{"formula": "NbW2S3Te2Se", "sg": "Cm", "xc": "vdW-DF", "remark": "doubtful: it includes the strain energy of another functional's geometry", "ΔE_mix vs. Cm NbW₂S₃Te₃ and Cm NbW₂S₃Se₃ [meV/atom]": 7.095}